Computed values

a photovoltaic cell's simulation (drift-diffusion, with HSE06's gap and AMSET on r²SCAN's bands) gives Sn8SeS7 (R3) (light: lamp, lifetime: 1, gap: HSE06, bands: semilocal) a power conversion efficiency under lamp illumination of 18.7 %, an open-circuit voltage under lamp illumination of 0.55 V, a short-circuit current per unit incident power under lamp illumination of 470 mA/W and a fill factor (FF) under the lamp of 72 %. a photovoltaic cell's simulation (drift-diffusion, with HSE06's gap and AMSET on r²SCAN's bands) predicts that Ba4P2S (I-42d, No. 122) (light: lamp, lifetime: 1, gap: HSE06, bands: semilocal) has a power conversion efficiency under lamp illumination of 19.0 %, an open-circuit voltage under lamp illumination of 0.90 V, a short-circuit current per unit incident power under lamp illumination of 272 mA/W and a fill factor (FF) under the lamp of 78 %. a photovoltaic cell's simulation (drift-diffusion from r²SCAN and HSE06, with an input set by hand) gives Ga3As2P (Imm2) (light: lamp, lifetime: 1, gap: HSE06, bands: semilocal, shift: 0.1) (remark: with an input set by hand) a power conversion efficiency under lamp illumination of 31.6 %, an open-circuit voltage under lamp illumination of 0.85 V, a short-circuit current per unit incident power under lamp illumination of 468 mA/W and a fill factor (FF) under the lamp of 79 %.